| Compound | Space group | Case | Method | Remark | Result |
|---|---|---|---|---|---|
| ordered Hf0.5Zr0.5O2 | Pc | defect pair of a Mg substitutional on Hf and a vacancy on the O sublattice, polar orthorhombic phase, Hf and Zr in alternate (001) planes, charge +1, spin 1/2, on the O site with 2 Hf and 1 Zr at a mean 2.11 Å, about C1 symmetry, nucleus: O with 2 Hf at 2.15 to 2.22 Å and 2 Zr at 2.20 to 2.22 Å, 2.73 Å from the atom with the most spin | HSE | this charge is never the stable one | isotropic ¹⁷O hyperfine coupling a -3.01 MHz; axial ¹⁷O hyperfine coupling b (A∥ = a + 2b) -3.85 MHz; quadrupole coupling eQVzz/h of ¹⁷O -1.62 MHz; field-gradient asymmetry η 0.38; net spin on the atom (in its Voronoi cell) 0.019 electrons; net s spin on the atom (in its PAW sphere) 0.001 electrons |
| amorphous oxide of In and Zn in the atomic ratio 1:2 | - | O atom (bonded to 1 In and 3 Zn; 2.89 Å from the defect) at an O vacancy holding one H (charge +1; as H on metal; the missing O was bonded to 4 Zn; nearest metals Zn at 1.9 Å, Zn at 1.9 Å, Zn at 2.0 Å, Zn at 2.5 Å and Zn at 3.5 Å) | r²SCAN | such values missed their lab check; a learned potential made the glass | quadrupole coupling C_Q of ¹⁷O 2.01 MHz; field-gradient asymmetry η 0.32 |
| intermetallic Os2Al3 | I4/mmm | suspended (101)-oriented film, 3.09 nm in thickness,, 51 atomic planes, both surfaces truncated at the Al plane 0.59 Å above the next Al plane, current in the [010] direction at 300 K, site-projected within atomic spheres | r²SCAN | magnetic here, unlike the bulk, perhaps spuriously; functionals differ widely on its moments | share of the ballistic conductance (layer 1 from the top, Al) 0.3 %; share of the ballistic conductance (layer 2 from the top, Al) 0.7 %; share of the ballistic conductance (layer 3 from the top, Os) 5.7 %; share of the ballistic conductance (layer 4 from the top, Os) 3.1 %; share of the ballistic conductance (layer 5 from the top, Al) 0.4 %; share of the ballistic conductance (layer 6 from the top, Al) 0.2 % |
| a-InGaZnO4 at a low density of 5.24 g/cm³ | - | O atom (bonded to 4 In; to 2 In and 1 Ga without the defect; 2.11 Å from the defect) at an O vacancy with one H 3.9 Å away (charge -1; as H on metal; the missing O was bonded to 2 In and 1 Ga; the metals nearest to the vacant site are In at 1.6 Å, In at 2.0 Å, In at 2.9 Å, In at 3.5 Å and Ga at 3.5 Å) | HSE06 on r2SCAN geometries | such values missed their lab check; a learned potential made the glass; metals trap two of the electrons, and in HSE06 such forms are almost never as stable as charge +1 | quadrupole coupling C_Q of ¹⁷O 2.94 MHz |
| H2O adsorbed on a (10-15) ruthenium surface already carrying 1.8 ethylcyclopentadienyl ligands per square nanometer | - | supercell area of 1.69 nm² | r2SCAN+rVV10//rev-vdW-DF2 | the same calculation in rev-vdW-DF2 missed its lab check on clean surfaces; the clean surface's cell may differ in width | change in adsorption energy from the clean surface (positive if weaker) 0.15 eV |
| MgO | Fm-3m | Hf on Mg's site, charge 0, spin 1, about C2h symmetry, nucleus: Hf with 6 O at 2.19 to 2.22 Å, part of the defect and with the most spin | r2SCAN on HSE06 geometries | - | net spin on the atom (in its Voronoi cell) 1.066 electrons |
| (Ca, Hf) co-substituted perovskite BaTiO3 (1 Ca on Ba sites and 1 Hf on Ti sites per 8 formula units) | - | stress-free crystal modeled by one SQS with R3m symmetry, pseudocubic lattice constants a ≤ b ≤ c | LDA | the same calculation in r2SCAN+rVV10 missed its lab check; the cell is polar, so this may be a frozen ferroelectric's response | soft-mode frequency along a 54 cm-1; soft-mode frequency along b 54 cm-1; soft-mode frequency along c 54 cm-1; soft-mode share of the ionic permittivity along a 0.39; soft-mode share of the ionic permittivity along b 0.39; soft-mode share of the ionic permittivity along c 0.39 |
| rutile GeO2 | P42/mnm | interstitial Co, in the lowest form on its migration path | HSE | a rival form or path lies close; not checked against measurements | relaxation volume (charge +3, Fermi level at the valence band top) 15.4 Å³; relaxation volume (charge +3, Fermi level at the conduction band bottom) 40.7 Å³ |
| amorphous Si3N4 substrate covered with NH2 at 4.3 per nm² and NH at 4.3 per nm² | - | etch step (*N)2(*NH)Si(NH2) + HF(g) → (*N)(*NH)SiF(NH2) + *NH (HF breaking the Si-N back bond (to *N), with a neighbouring group of the surface as the proton's relay), Si site with initial Si-N bond lengths of 1.71, 1.71, 1.81 and 1.85 Å, cleavage of the 1.85 Å bond, 1.16 nm² surface cell | RPBE//r2SCAN+rVV10 | r2SCAN+rVV10 missed its lab check on barriers; a higher saddle may lie on the way; its edge-sharing tetrahedra may be unusually reactive; one patch of a glass that a learned potential made; one site of one small amorphous model; the saddle covers only a later part of the step; the surface is metastable, as it has a lower form | activation barrier (from an intermediate) 1.06 eV; transition-state energy (relative to the separated reactants) 0.47 eV |
| hydroxylated α-Al2O3(0001) surface with 15.3 bridging OH groups per nm² | - | band of the Al-O stretch of O bonded to two Al and Hf (mixed with the Hf-O stretch of O bonded to two Al and Hf; one mode per cell) at the reacting site before the step O-H* + O-Hf(OH)3* → (O)2Hf(OH)2* + H2O (earlier: HfCl4 binds at O-H and loses Cl as HCl, then H2O replaces the grafted group's Cl with OH, releasing HCl (three times)), 1.4 nm² surface cell | GGA-PBEsol | not checked against measurements | infrared intensity (per cell, field normal to the surface) 68 km/mol |
| SiH3Cl on the Si-terminated tetragonal MoSi2(112) surface at an initial F coverage of 16.9 atoms/nm² | - | supercell area of 1.24 nm² | rev-vdW-DF2 | the surface itself rearranges; the layer has a lower arrangement that the search missed; may include a further rebuilding of the surface | net Bader charge on the adsorbate 0.04 e; work function change on adsorption -0.32 eV; highest harmonic wavenumber of the adsorbate 2208 cm-1 |
| AlN (aluminum nitride) | P63mc | Al knock-on, wurtzite (B4), 4-fold coordinated by N, 192-atom box at 0 K, initial momentum tilted about 3° from [0001] and 3° from the bond vector toward a neighbor, with the N atom 1.9 Å ahead lying 0.1 Å off the recoil axis | r2SCAN molecular dynamics | - | greatest kinetic energy of any other atom (after a recoil of 97.2 eV) 72.5 eV; greatest kinetic energy of any other atom (after a recoil of 106 eV) 79.7 eV |
| In-Ga-Zn oxide (amorphous, 2:1:2 metal atomic ratio) | - | O atom (bonded to 1 Ga and 3 Zn; 3.24 Å from the defect) at an O vacancy holding one H (charge -1; as H on metal; the missing O was bonded to 1 In, 1 Ga and 1 Zn; nearest metals Ga at 1.5 Å, Zn at 1.9 Å, In at 2.0 Å, Zn at 3.4 Å and Zn at 3.7 Å) | r²SCAN | such values missed their lab check; a learned potential made the glass; it may ionize in a larger cell; metals trap two of the electrons, and in HSE06 such forms are almost never as stable as charge +1 | quadrupole coupling C_Q of ¹⁷O 3.32 MHz; field-gradient asymmetry η 0.35 |
| rutile O2Sn | P42/mnm | Bi substitutional on Sn, charge 0, spin 1/2, about D2h symmetry, nucleus: Sn with 6 O at 2.06 to 2.07 Å, 5.73 Å from the atom with the most spin, mean of 8 alike | r2SCAN on HSE06 geometries | the isotropic part lacks core polarization | isotropic ¹¹⁹Sn hyperfine coupling a -69.8 MHz; axial ¹¹⁹Sn hyperfine coupling b (A∥ = a + 2b) -0.28 MHz |
| (0001)-oriented wurtzite-phase ZnO, surface-hydroxylated to 5.6 bridging OH groups/nm² | - | C atom (in C6H15InN; bonded to 2 H, C and In) of the adsorbed product of the step O-H* + InMe2(dmp) → O-InMe(dmp)* + CH4 (dmp = 3-dimethylaminopropyl), adsorbed at a surface density of 0.92 × 10¹⁴ per cm² | r2SCAN ΔSCF on r2SCAN+rVV10 geometries | not checked against measurements; the slab has an unscreened polarization field; the product may have lower forms | core-level C 1s binding-energy shift (relative to C bonded to 2 H, C and In in gaseous InMe2(dmp)) -1.60 eV; initial-state part of the C 1s shift (relative to C bonded to 2 H, C and In in gaseous InMe2(dmp)) -0.44 eV; final-state (screening) part of the C 1s shift (relative to C bonded to 2 H, C and In in gaseous InMe2(dmp)) -1.16 eV |
| I-substituted ZnSe (F-43m, 3.12% I occupancy on the Se site, 6.9×10²⁰ cm⁻³) | - | periodically repeated neutral dopants, lattice constants fixed at the undoped r2SCAN values, no SOC | r²SCAN | not checked against measurements; the sampled k-points may miss some valleys | Fermi level above the conduction band edge (undoped host with as many electrons in jellium) 1.167 eV |
| O4SiZr | I41/amd | interstitial Hf diffusion, path: the lowest for long-range travel along one line, charge +4 | GGA-PBEsol | not checked against measurements | lowest principal value of the saddle's elastic dipole less the ground state's orientation average (positive if it expands the crystal) -18.4 eV; middle principal value of the saddle's elastic dipole less the ground state's orientation average (positive if it expands the crystal) 6.4 eV; highest principal value of the saddle's elastic dipole less the ground state's orientation average (positive if it expands the crystal) 12.3 eV |
| amorphous oxide of Ga and Zn in the atomic ratio 1:1 | - | O atom (bonded to 3 Ga; 2.49 Å from the defect) at an O vacancy with one H 2.4 Å away (charge -1; as H on metal; the missing O was bonded to 1 Ga and 2 Zn; the metals nearest to the vacant site are Ga at 1.4 Å, Zn at 1.6 Å, Zn at 1.7 Å, Ga at 3.3 Å and Ga at 3.4 Å) | r²SCAN | not checked against measurements; a learned potential made the glass; metals trap two of the electrons; without the cell's charged background, about 0.2 eV higher per unit of positive charge; with the core hole its sign may differ | initial-state O 1s binding-energy shift (relative to its element's mean in the defect-free film) 0.21 eV; initial-state O 1s binding-energy shift (relative to the same atom without the defect) -0.57 eV |
| C2SiTi3 | P63/mmc | Li diffusion via vacancies, Si-site substitutional–vacancy pair, vacancy also on the Si site | r²SCAN | this method missed its lab check | activation energy of diffusion at a fixed vacancy concentration 0.96 eV |
| product complex for the gas-phase ligand-exchange reaction SiHI2CH3 + Al(CH3)3 → SiI2(CH3)2 + AlH(CH3)2 | - | total electron spin 0 | ωB97M-V//ωB97X-D3(BJ) | not checked against measurements | enthalpy at 298 K relative to the separated reactants -49.8 kJ/mol |
| otherwise clean Ge(001)-2×1, strained by −3.0% in its plane | - | reaction BH2* → BH* + H* (decomposition of an adsorbed fragment; the group's H moves to a surface Ge atom that is two bonds from its site, and its B atom bonds to a surface Ge atom that is bonded to its site) at the two atoms of one dimer (Ge-BH2 and Ge-H), 2.41 nm² cell | RPBE//r2SCAN+rVV10 | not checked against measurements; the surface rearranged as it relaxed | reaction energy (to the product, at the best site found) -0.03 eV |
| Ca and Hf co-doped wurtzite AlN (16.7% and 16.7% of cation sites, respectively) | - | (0001)-oriented film at +1% biaxial strain, single Al32Ca8Hf8N48 special quasirandom structure, lowest unconstrained polarization-switching path found for 48 formula units | r2SCAN+rVV10 | not checked against measurements | switching barrier 45.0 meV per formula unit |
| SiCl4(ad) → SiCl3(ad) + Cl(ad) on Co/Si-terminated CoSi(100) precovered with PF3 at 3.4 × 10¹⁴ cm⁻² | - | supercell area of 1.17 nm² | rev-vdW-DF2 | this method missed its lab check on clean surfaces' barriers; DFT didn't follow the whole path | activation barrier from the adsorbed reactant 0.45 eV; energy of the transition state less that on the clean surface, both relative to the gas -0.11 eV |
| reaction SiN(CH2CH(CH3)(O))(CH3)2* → dmap* + Si* on Ni(111) | - | dmap: 1-dimethylamino-2-propoxide | r2SCAN+rVV10//rev-vdW-DF2 | not checked against measurements | reaction energy (each species adsorbed separately) -0.37 eV |